Calculated properties

| formula | theory | remark | result |
|---|---|---|---|
| film of hexagonal CaIn2P2 (0001) on TiSi2-type RuAl2 (001) | r2SCAN+rVV10 | - | work of separation 2.31 J/m²; shortest distance across 2.70 Å; interface dipole 0.127 eV |
| tetragonal TiAl (101)/rhombohedral Y6WO12 (10-11) | r2SCAN+rVV10 with HSE06 band edges | this method failed a lab check: a barrier's change between two metals on one substrate | electron barrier 0.208 eV; hole barrier 4.21 eV |